Simulation summary

- TiRhAgSn in F-43m: BLYP formation energy from the elements -0.20 eV atom⁻¹
- Sc3YSe3S3 in R3: MACE-MPA-0 (machine-learned potential) Hill shear modulus 28.81 GPa, VRH Young's modulus 75.43 GPa, C11 100.8 GPa, C12 50.64 GPa, C13 46.72 GPa, C33 102.7 GPa
- BaCo4InO7 in F-43m: DFT (PBEsol) atomic volume 12.6 Å3/atom
- WMoO6 in R3m: r2SCAN meta-GGA atomic volume 14.1 Å3/atom